DFT results

* Mn2FePtNi2 in P4mm: DFT-r2SCAN magnetic moment 2.1 μB per atom
* manganese ditelluride in R-3m, #166: r²SCAN+rVV10 magnetic moment 1.1 μB per atom